Simulation summary

Q: What does r2SCAN give for NiNb3Si3 (C2/m)?
A: The real part of the dielectric function at 633 nm is 3.0 and the imaginary part of the relative permittivity at 633 nm is 21.

Q: What does r2SCAN give for AuPt2Ni (P4mm)?
A: The real part of the dielectric function at 633 nm is -16 and the imaginary part of the relative permittivity at 633 nm is 19.

Q: What does r2SCAN give for SnAu6Ag (Amm2)?
A: The real part of the dielectric function at 633 nm is -17 and the imaginary part of the relative permittivity at 633 nm is 10.

Q: What does r2SCAN give for Ag3Mg3Sc2 (R3m)?
A: The real part of the dielectric function at 633 nm is -4.4 and the imaginary part of the relative permittivity at 633 nm is 11.

Q: What does r2SCAN give for Ca2Ag3Au (Cm)?
A: The real part of the dielectric function at 633 nm is -12 and the imaginary part of the relative permittivity at 633 nm is 18.

Task: estimate the r2SCAN result for Ga2RuTh (P2_1/m).
Answer: real part of the dielectric function at 633 nm 9.2 and imaginary part of the relative permittivity at 633 nm 26

Task: estimate the r2SCAN result for CuNiV2 (P4/mmm).
Answer: real part of the dielectric function at 633 nm -1.7 and imaginary part of the relative permittivity at 633 nm 22

Q: What does r2SCAN give for Cu4Zr2HfSi4 (Immm)?
A: The real part of the dielectric function at 633 nm is 12 and the imaginary part of the relative permittivity at 633 nm is 20.

Q: What does r2SCAN give for ZnAg2Mg6 (Immm)?
A: The real part of the dielectric function at 633 nm is -28 and the imaginary part of the relative permittivity at 633 nm is 17.

Task: estimate the r2SCAN result for Mo3V3Ge2 (R32).
Answer: real part of the dielectric function at 633 nm 5.5 and imaginary part of the relative permittivity at 633 nm 37

Task: estimate the r2SCAN result for YNi4As2 (P42/mnm).
Answer: real part of the dielectric function at 633 nm -2.3 and imaginary part of the relative permittivity at 633 nm 15

Q: What does r2SCAN give for InAuAg6 (P-6m2)?
A: The real part of the dielectric function at 633 nm is -21 and the imaginary part of the relative permittivity at 633 nm is 6.4.

Task: estimate the r2SCAN result for NbMnGe (P-62m).
Answer: real part of the dielectric function at 633 nm 1.1 and imaginary part of the relative permittivity at 633 nm 20

Task: estimate the r2SCAN result for Ba3Pt4Ge4 (Immm).
Answer: real part of the dielectric function at 633 nm -4.4 and imaginary part of the relative permittivity at 633 nm 12

Task: estimate the r2SCAN result for Ga3Ir4MgCa2 (P-4m2).
Answer: real part of the dielectric function at 633 nm -2.1 and imaginary part of the relative permittivity at 633 nm 21

Task: estimate the r2SCAN result for Ga2Ni2ScY (P-3m1).
Answer: real part of the dielectric function at 633 nm -7.0 and imaginary part of the relative permittivity at 633 nm 14

Q: What does r2SCAN give for Al9Ni3Mg (C2/m)?
A: The real part of the dielectric function at 633 nm is -10 and the imaginary part of the relative permittivity at 633 nm is 32.

Task: estimate the r2SCAN result for Hf3S (Cmcm).
Answer: real part of the dielectric function at 633 nm 3.8 and imaginary part of the relative permittivity at 633 nm 25

Q: What does r2SCAN give for Au12PtPd3 (P4/mmm)?
A: The real part of the dielectric function at 633 nm is -6.7 and the imaginary part of the relative permittivity at 633 nm is 14.

Task: estimate the r2SCAN result for Al2Zr5C3 (R-3m).
Answer: real part of the dielectric function at 633 nm 3.6 and imaginary part of the relative permittivity at 633 nm 14

Task: estimate the r2SCAN result for ZnCuNiMn (F-43m).
Answer: real part of the dielectric function at 633 nm -5.4 and imaginary part of the relative permittivity at 633 nm 11

Task: estimate the r2SCAN result for Ga2AgSc5 (I4/mcm).
Answer: real part of the dielectric function at 633 nm -5.6 and imaginary part of the relative permittivity at 633 nm 10

Task: estimate the r2SCAN result for Au2Ag3Zr2 (Cmmm).
Answer: real part of the dielectric function at 633 nm -8.9 and imaginary part of the relative permittivity at 633 nm 17

Q: What does r2SCAN give for InZn5Sr6 (Cmmm)?
A: The real part of the dielectric function at 633 nm is -7.9 and the imaginary part of the relative permittivity at 633 nm is 13.